DFT results

1. MgRuGa (Pmmm): HSE06 transverse wave speed c_T in a polycrystalline solid 3.061 km s⁻¹, Debye temperature from elastic constants 388.0 K
2. Cs3LaSc2S6 (No. 8): HSE06 transverse wave speed c_T in a polycrystalline solid 2.419 km s⁻¹, Debye temperature from elastic constants 263.6 K
3. In3P2As (No. 31): LDA transverse wave speed c_T in a polycrystalline solid 2.493 km s⁻¹, Debye temperature from elastic constants 281.6 K
4. NbRuIrMo (No. 47): HSEsol transverse wave speed c_T in a polycrystalline solid 2.978 km s⁻¹, Debye temperature from elastic constants 405.9 K
5. B3Al2As4Sb (No. 160): HSE06 transverse wave speed c_T in a polycrystalline solid 3.832 km s⁻¹, Debye temperature from elastic constants 480.8 K
6. VTaP2 (No. 44): PBEsol transverse wave speed c_T in a polycrystalline solid 3.751 km s⁻¹, Debye temperature from elastic constants 512.0 K
7. K2CaPbO4 (No. 10): PBEsol transverse wave speed c_T in a polycrystalline solid 2.898 km s⁻¹, Debye temperature from elastic constants 383.9 K
8. MgZn5SSe5 (No. 6): PBEsol transverse wave speed c_T in a polycrystalline solid 2.332 km s⁻¹, Debye temperature from elastic constants 275.9 K
9. HfSnS4 (No. 30): PBEsol transverse wave speed c_T in a polycrystalline solid 2.279 km s⁻¹, Debye temperature from elastic constants 273.0 K
10. Nb2WMo (No. 47): PBEsol transverse wave speed c_T in a polycrystalline solid 2.705 km s⁻¹, Debye temperature from elastic constants 356.4 K
11. La2ZnCd3 (No. 187): PET-OMat-S (machine-learned potential) transverse wave speed c_T in a polycrystalline solid 1.672 km s⁻¹, Debye temperature from elastic constants 186.7 K
12. Bi2GaO4F (No. 12): PBEsol transverse wave speed c_T in a polycrystalline solid 2.071 km s⁻¹, Debye temperature from elastic constants 294.6 K
13. Zn3CdO4 (Pm-3m): PBEsol transverse wave speed c_T in a polycrystalline solid 2.863 km s⁻¹, Debye temperature from elastic constants 435.2 K
14. BaMg4O5 (No. 12): PBEsol transverse wave speed c_T in a polycrystalline solid 4.002 km s⁻¹, Debye temperature from elastic constants 573.3 K
15. GaAlPSb (P-4m2): r2SCAN transverse wave speed c_T in a polycrystalline solid 3.152 km s⁻¹, Debye temperature from elastic constants 358.6 K
16. MgTiZnGa (No. 47): PBEsol transverse wave speed c_T in a polycrystalline solid 3.367 km s⁻¹, Debye temperature from elastic constants 442.9 K